- monoclinic SnCO₂Cl [C2/m]: PBEsol lowest optical phonon at the zone centre (negative if imaginary) 41.97 cm⁻¹, mean electronic relative permittivity 4.395, long-wavelength refractive index (mean over directions) 2.096
- B20 ruthenium monosilicide, +1% uniaxial deformation along [110]: PBEsol lowest optical phonon at the zone centre (negative if imaginary) 162.7 cm⁻¹
- Ta2PtPd [Cmmm], +1.5% biaxial strain in the (001) plane, other dimensions held: optB88-vdW lowest optical phonon at the zone centre (negative if imaginary) 56.52 cm⁻¹
- orthorhombic V₃Cu [Cmmm], at a pressure of 10 GPa: PET-OMat-S (machine-learned potential) lowest optical phonon at the zone centre (negative if imaginary) 97.15 cm⁻¹
- orthorhombic TaRuAl [Imma]: HSEsol lowest optical phonon at the zone centre (negative if imaginary) -116.3 cm⁻¹
- SrCu2SiSe2Te2 [C2]: HSE06 lowest optical phonon at the zone centre (negative if imaginary) 45.64 cm⁻¹
- CrB-type yttrium monosilicide [Cmcm], -1.5% uniaxial deformation along [010]: HSE06 lowest optical phonon at the zone centre (negative if imaginary) 157.4 cm⁻¹
- tetragonal Pt₂CoAl [P4/mmm]: r2SCAN lowest optical phonon at the zone centre (negative if imaginary) 91.88 cm⁻¹
- 3R-tantalum disulfide, (0001) plane strained biaxially by +1%: rev-vdW-DF2 lowest optical phonon at the zone centre (negative if imaginary) 221.7 cm⁻¹
- trigonal CaZn₃SSe₃ [P3m1]: r2SCAN lowest optical phonon at the zone centre (negative if imaginary) 11.62 cm⁻¹, mean electronic relative permittivity 5.494, long-wavelength refractive index (mean over directions) 2.344
- BaN6 [Fddd]: SevenNet-0 (machine-learned potential) lowest optical phonon at the zone centre (negative if imaginary) 61.29 cm⁻¹
- orthorhombic Ca₂CO₄ [Pnma]: r2SCAN+D3(BJ) lowest optical phonon at the zone centre (negative if imaginary) 58.78 cm⁻¹, mean electronic relative permittivity 2.987, long-wavelength refractive index (mean over directions) 1.728
- tetragonal Y₂SiSe [P4/mmm]: PET-OMAD-S (machine-learned potential) lowest optical phonon at the zone centre (negative if imaginary) 97.06 cm⁻¹
- monoclinic ordered In₀.₅Ga₀.₂₅Al₀.₂₅P [Cm]: r2SCAN lowest optical phonon at the zone centre (negative if imaginary) 65.73 cm⁻¹, mean electronic relative permittivity 8.942, long-wavelength refractive index (mean over directions) 2.990
- Sc5Au [C2/m]: PBEsol lowest optical phonon at the zone centre (negative if imaginary) 57.97 cm⁻¹
- ZnHgSe2 [P3m1]: PBEsol+U+D4 lowest optical phonon at the zone centre (negative if imaginary) 17.17 cm⁻¹
- tetragonal InAl₂NAs₂ [I-4m2], (001) plane strained biaxially by +3%: PBEsol lowest optical phonon at the zone centre (negative if imaginary) 56.95 cm⁻¹
- tetragonal ordered TiPtGe₀.₅Si₀.₅ [P-4m2]: SevenNet-l3i5 (machine-learned potential) lowest optical phonon at the zone centre (negative if imaginary) 89.13 cm⁻¹
- tetragonal Ba₃STe₂ [I4/mmm]: PBEsol lowest optical phonon at the zone centre (negative if imaginary) 36.46 cm⁻¹, mean electronic relative permittivity 5.933, long-wavelength refractive index (mean over directions) 2.436
- tetragonal Nb₄MoAl [P4/mmm]: PET-MAD-S 1.6 (machine-learned potential) lowest optical phonon at the zone centre (negative if imaginary) 79.44 cm⁻¹
- PdAgZn [I4mm]: PBEsol lowest optical phonon at the zone centre (negative if imaginary) 116.0 cm⁻¹
- Ga4AsPSb2 [I-4], +1.5% uniaxial strain along [100], other dimensions held: PET-OMAD-S (machine-learned potential) lowest optical phonon at the zone centre (negative if imaginary) 67.18 cm⁻¹
- L21 ZrAu₂In: r2SCAN lowest optical phonon at the zone centre (negative if imaginary) 82.13 cm⁻¹, electron-phonon coupling constant λ 0.546, electrons' mean free path at 300 K 5.891 nm
- trigonal K₂InScS₄ [P-3m1]: HSE06 lowest optical phonon at the zone centre (negative if imaginary) 48.40 cm⁻¹
- triclinic NaSr₂InI₂Br₄ [P1], at a pressure of 0.5 GPa: PBEsol lowest optical phonon at the zone centre (negative if imaginary) 29.34 cm⁻¹, mean electronic relative permittivity 3.657, long-wavelength refractive index (mean over directions) 1.912
- wurtzite beryllium sulfide, (11-20) plane strained biaxially by -0.75%: PBEsol lowest optical phonon at the zone centre (negative if imaginary) 155.2 cm⁻¹
- Y2C3N6 [C2/m], +1.2% biaxial strain in the (001) plane: r2SCAN lowest optical phonon at the zone centre (negative if imaginary) 107.0 cm⁻¹, mean electronic relative permittivity 4.157, long-wavelength refractive index (mean over directions) 2.039
- orthorhombic OsAsSb [Pmn2₁]: r2SCAN lowest optical phonon at the zone centre (negative if imaginary) 104.9 cm⁻¹, mean lattice thermal conductivity at 300 K 23.22 W/(m K), mean lattice thermal conductivity at 300 K with a single isotope of each element 23.71 W/(m K)
- rhombohedral In₃Al₄P₄As₃ [R3m], with the lattice vectors of In₃Al₄P₄Sb₃: r2SCAN lowest optical phonon at the zone centre (negative if imaginary) 32.76 cm⁻¹
- CaSr3S4 [P4/mmm], +1.5% biaxial strain in the (100) plane: r2SCAN+D3(BJ)-ATM lowest optical phonon at the zone centre (negative if imaginary) 63.91 cm⁻¹, mean electronic relative permittivity 4.336, long-wavelength refractive index (mean over directions) 2.082
- tetragonal BaCuAl₃ [I4mm]: PBEsol lowest optical phonon at the zone centre (negative if imaginary) 104.5 cm⁻¹, resistivity from phonons at 300 K (in the basal plane) 20.39 μΩ cm, resistivity from phonons at 300 K (along c) 29.28 μΩ cm, electron-phonon coupling constant λ 0.471, electrons' mean free path at 300 K 6.554 nm
- InCu2Bi [Pmmn]: PBEsol lowest optical phonon at the zone centre (negative if imaginary) 39.40 cm⁻¹